Calculated properties

diamond (C), point defect Cd_C, charge -1, spin 1/2, about C3v symmetry, nucleus: C with 4 C at 1.52 to 1.55 Å, 2.29 Å from the atom with the most spin, mean of 3 alike; DD-PBE0 on HSE06 geometries; isotropic HFCC for ¹³C: 32.6 MHz; dipolar part of the ¹³C hyperfine interaction, (A∥ − A_iso)/2: 4.38 MHz; local spin population from Voronoi analysis: 0.034 electrons
3C-SiC in F-43m, Pt on Si's site, 3C polytype, charge 0, spin 1, about Cs symmetry, nucleus: C with 3 Si at 1.85 to 1.89 Å and 1 Pt at 2.04 Å, 2.04 Å from the atom with the most spin; PBEsol on HSE06 geometries (remark: the ground state is unsure); isotropic HFCC for ¹³C: 3.20 MHz; dipolar part of the ¹³C hyperfine interaction, (A∥ − A_iso)/2: 5.65 MHz; local spin population from Voronoi analysis: 0.153 electrons